Calculated properties

With r²SCAN on HSE06 geometries, we obtain for an Ir interstitial defect (Ir_i) in α-quartz silica (charge +1, spin 1, about C2 symmetry, nucleus: Si with 4 O at 1.60 to 1.63 Å, 3.4 Å from the atom with the most spin, mean of 2 alike) (remark: the isotropic part lacks core polarization) an isotropic ²⁹Si hyperfine coupling a of 1.19 MHz and an axial ²⁹Si hyperfine coupling b (A∥ = a + 2b) of -0.36 MHz.
With scalar-relativistic r²SCAN, we obtain for the Mg–W pair (neutral atoms, isolated) (μ < 0 if W is δ−, lowest-energy electronic solution found) a dipole moment (0.6 Å apart) of 1.52 D, a dipole moment (0.7 Å apart) of 2.15 D, a dipole moment (0.8 Å apart) of 2.26 D, a dipole moment (0.9 Å apart) of 0.90 D, a dipole moment (1 Å apart) of -0.32 D and a dipole moment (1.1 Å apart) of -0.23 D.
Calculations on an N atom (in C2H6N; bonded to 2 C, and to 2 Mo of the surface) of the adsorbed product of the step Hf(NMe2)4 → Hf(NMe2)3* + NMe2* on bare Mo(110) slab (coverage 0.89 × 10¹⁴ cm⁻²) with PBEsol ΔSCF on r²SCAN+rVV10 geometries (remark: its lab check passed, but had no case like this; the product may have lower forms) yield a core-level N 1s binding energy (from the Fermi level, calibrated to one measured line) of 398.68 eV.
With r²SCAN+rVV10, we obtain for an inhibitor layer of aniline (bound by aniline → C6H6N* + H*, opening a bond of the surface) on Si(100)-(2×1):OH,H (one pair per dimer, OH confined to one side of the dimer row) (1.18 nm² surface unit cell) (remark: this method missed its lab check on layers' densities and losses; this layer may not form) a saturation coverage (until sites run out or further molecules gain over 0.5 eV less than the first) of 2.5 molecules per nm².
With HSE06-D3(BJ)//r²SCAN+rVV10, we obtain for the reaction La* + 3 F* + 2 SiBr4(g) → La vacancy + LaFBr2(g) + 2 SiFBr3(g) at a top La atom (originally bonded to 9 F) on LaF3 surface with (0001) orientation (surface unit cell of 1.33 nm²) (remark: r2SCAN+rVV10 missed its lab check on which materials etch) an overall reaction energy per atom removed of 4.83 eV.
With DFT (r2SCAN), we obtain for an O atom (bonded to 3 In; 2.92 Å from the defect) at an O vacancy holding one H (charge -1; as H on metal; the missing O was bonded to 2 In and 1 Ga; nearest metals In at 1.4 Å, In at 1.9 Å, Ga at 2.2 Å, In at 3.4 Å and In at 3.4 Å) in amorphous indium gallium oxide with an atomic In:Ga ratio of 2:1 (remark: such values missed their lab check; a learned potential made the glass; metals trap two of the electrons, and in HSE06 such forms are almost never as stable as charge +1) a quadrupole coupling C_Q of ¹⁷O of 2.93 MHz and a field-gradient asymmetry η of 0.42.
With hybrid DFT (HSE06), we obtain for Ti on Zr's site in monoclinic ZrO2 (space group P21/c) (charge -2, spin 1, about C1 symmetry, nucleus: O with 3 Zr at 2.11 to 2.20 Å and 1 Ti at 2.26 Å, 2.26 Å from the atom with the most spin) a principal ¹⁷O hyperfine value (smallest in size) of 0.23 MHz, a principal ¹⁷O hyperfine value (middle in size) of 2.26 MHz, a principal ¹⁷O hyperfine value (largest in size) of 3.40 MHz and a core-polarization part of the isotropic ¹⁷O hyperfine coupling of 0.36 MHz.
With r²SCAN with semicore states, we obtain for a Ga atom (bonded to 4 O at 1.83 to 1.95 Å) in amorphous In-Ga oxide (In:Ga = 1:5) (defect-free, quenched sample 2) (remark: such values missed their lab check; a learned potential made the glass) a quadrupole coupling C_Q of ⁷¹Ga of 23.5 MHz.